Calculated properties

Formula & Symmetry & Case & Functional & Remark & Result \\
\hline
MnNi5O8 & C2/m & - & r2SCAN+U & - & V/N 9.9 Å^3/atom \\
AuLaO3 & C2/m & - & HSE06 & - & computed smallest valence-to-conduction band separation at the same k-point 3.55 eV \\
K2P6Sr & P6/mmm & - & LAK & - & formation energy from the elements -0.66 eV atom⁻¹ \\
BeTh2 & I4/mcm & - & r2SCAN & - & V/N 24.9 Å^3/atom \\
LiCuIn2Se4 & I-4 & - & r2SCAN & - & O2 uptake by weight in the first reaction step 1.9 % \\
CuNi(OH)2F2 & Fdd2 & - & r2SCAN & - & maximum atomic magnetic moment μ_max 1.68 μ_B; magnetization 0.00 T; energy advantage of parallel spin alignment over the best alternative arrangement -29 meV per magnetic atom \\
CaO5Ti2 & Cmcm & - & HSE06 & - & computed band gap 4.41 eV \\
As2FeV3 & P-4m2 & - & PBEsol & the magnetic order is undecided & net magnetic moment μ 0.09 μB/atom \\
CsFeSn2O6 & Pm & - & a learned potential, which relaxed it where DFT didn't & - & average atomic volume at the MLIP-relaxed geometry 17.90 Å^3/atom; formation energy E_f from a purely MLIP-based relaxation -1.862 eV atom⁻¹; ΔE_hull from MLFF-only structural relaxation 61 meV/atom \\
Cl4O25W9 & P2 & - & r2SCAN & - & formation energy from the elements -2.14 eV atom⁻¹ \\
CrN2Sc & C2/c & - & r2SCAN+rVV10 & - & transport spin polarization for the optimal current direction 0.0 %; maximum altermagnetic spin splitting 0.00 eV; avg. altermagnetic splitting ΔE_avg 0.000 eV; energy by which the lowest altermagnetic ordering is favored over its best non-AM competitor -8.0 meV per magnetic atom \\
LuNi & Cmcm & (111)-oriented surface, non-spin-polarized & r2SCAN & - & specific surface energy 1.35 J/m2 \\
IrNiO6Sr2 & I4/m & - & r2SCAN & - & computed smallest valence-to-conduction band separation at the same k-point 0.69 eV \\
corundum-type Mg4Nb2O9 & - & - & r2SCANh & - & computed smallest valence-to-conduction band separation at the same k-point 5.08 eV; density 4.43 g cm⁻³; energy above the lowest-energy combination of other phases -17 meV/atom \\
GeRh2V & Fm-3m & - & r2SCAN & - & net magnetic moment μ 0.75 μB/atom \\
Ac2MnO6Pd & Fm-3m & - & r2SCAN+U & - & density 9.14 g cm⁻³ \\